{"formula": "L21 Cu2TiIn", "xc": "r²SCAN", "bulk modulus [GPa]": 135}
{"formula": "AgAuCl4", "sg": "C2/c", "xc": "r2SCAN+D4", "bulk modulus [GPa]": 17}
{"formula": "Li3DyPd8Sn4", "sg": "Pm-3m, cubic", "xc": "r²SCAN", "bulk modulus [GPa]": 117}
{"formula": "Tl3Co(NO2)6", "sg": "Fm-3", "xc": "r2SCAN+rVV10", "bulk modulus [GPa]": 33}
{"formula": "Li2Tl2GeTe4", "sg": "Ibam", "xc": "r2SCAN+rVV10", "bulk modulus [GPa]": 20}
{"formula": "MgZn7Ni8O16", "sg": "R-3m, rhombohedral", "xc": "r2SCAN+U", "bulk modulus [GPa]": 200}
{"formula": "BaMo(AsO4)2", "sg": "C2/m", "xc": "r2SCAN+U", "bulk modulus [GPa]": 58}
{"formula": "In2Ga3As3S3", "sg": "Pmm2, orthorhombic", "xc": "r2SCAN+rVV10", "bulk modulus [GPa]": 46}
{"formula": "Fe5Ga2Si", "sg": "P4/mmm", "xc": "r²SCAN", "bulk modulus [GPa]": 138}
{"formula": "Co3Pt7", "sg": "C2/m, monoclinic", "xc": "r2SCAN+rVV10", "bulk modulus [GPa]": 253}
{"formula": "Ir7Ga", "sg": "Fm-3m, cubic", "xc": "r²SCAN", "bulk modulus [GPa]": 342}
{"formula": "yttrium orthoscandate (YScO3)", "sg": "Ibca, orthorhombic", "xc": "r²SCAN", "bulk modulus [GPa]": 162}